dissociation of adsorbed CH2CHO into adsorbed CH2CO and H on Ru(0001) by optB88-vdW//rev-vdW-DF2 (remark: the same calculation in rev-vdW-DF2 missed its lab check) -> forward activation barrier from the adsorbed reactant 0.26 eV
reaction BC* → B* + C* on Si-terminated IrSi(011) (axes b < a < c) by optB88-vdW//rev-vdW-DF2 (remark: the same calculation in rev-vdW-DF2 missed its lab check; the surface itself rearranges) -> forward activation barrier from the adsorbed reactant 1.76 eV
Al(C2H5)2F(ads) → Al(C2H5)F(ads) + C2H5(ads) on RuAl(100) with Al termination by RPBE//rev-vdW-DF2 -> forward activation barrier from the adsorbed reactant 0.78 eV, transition-state energy referenced to the vapour-phase reactant -0.23 eV
Ti(CH3)Cl3(a) → Ti(CH3)Cl2(a) + Cl(a) step on the C49-TiSi2(021) slab terminated by Si (bulk cell with a < c < b) by RPBE//rev-vdW-DF2 (remark: DFT didn't follow the whole path; the reactant is unbound in this method, so this means little) -> forward activation barrier from the adsorbed reactant 0.36 eV
*SiF4 → *SiF3 + *F on NiSi2(111) (Si-terminated) by rev-vdW-DF2 (remark: this method missed its lab check) -> forward activation barrier from the adsorbed reactant 0.97 eV, transition-state energy referenced to the vapour-phase reactant 0.76 eV
cyclo[C(O)CH2CHCHCHCHCHCH]* → cyclo[C(O)CHCHCHCHCHCHCH]* + H* on Cu(111) by optB88-vdW//rev-vdW-DF2 (remark: the same calculation in rev-vdW-DF2 missed its lab check) -> forward activation barrier from the adsorbed reactant 1.12 eV, transition-state energy referenced to the vapour-phase reactant 0.01 eV
the reaction C2H5* → CH3CH* + H* on Si-terminated TaSi2(10-12) by r2SCAN+rVV10//rev-vdW-DF2 (remark: the same calculation in rev-vdW-DF2 missed its lab check) -> forward activation barrier from the adsorbed reactant 0.86 eV
reaction Mo((CH3)3CN)2(N(CH3)2)2* → Mo((CH3)3CN)2(N(CH3)2)* + N(CH3)2* on Mo(110) precovered with 3.4 C2H5 per nm², lateral cell area: 1.75 nm² by RPBE//rev-vdW-DF2 (remark: the layer rearranges into a higher form than its reference, and a lower one may exist; the barrier may be too high, as the path starts above the reactants' lowest state; the reactant is unbound in this method, so this means little; the top lies below the separated reactants or products) -> forward activation barrier from the adsorbed reactant -0.31 eV
MoO2(NH3)* rearrangement to MoO(NH2)(OH)* over Mo/N-terminated β-Mo2N(001) by rev-vdW-DF2 (remark: this method missed its lab check) -> forward activation barrier from the adsorbed reactant 1.16 eV
reaction Co(tmeda)Cl2* → Co(tmeda)Cl* + Cl* on Co/Si-terminated CoSi(100), tmeda: tetramethylethylenediamine by rev-vdW-DF2 (remark: this method missed its lab check; the top lies below the separated reactants or products) -> forward activation barrier from the adsorbed reactant 0.14 eV, transition-state energy referenced to the vapour-phase reactant -3.58 eV
W(CH3)* ⟶ W* + CH3* dissociation on the Si-terminated (112) facet of WSi2 (tetragonal phase) by r2SCAN+rVV10//rev-vdW-DF2 (remark: the same calculation in rev-vdW-DF2 missed its lab check; the saddle has no imaginary mode on a rigid slab; an earlier saddle may be higher) -> forward activation barrier from the adsorbed reactant 0.39 eV
Ta(NH2)Cl2* → Ta(HCl)(NH)Cl* on the N-terminated ε-TaN(10-11) surface by optB88-vdW//rev-vdW-DF2 (remark: the same calculation in rev-vdW-DF2 missed its lab check) -> forward activation barrier from the adsorbed reactant 2.54 eV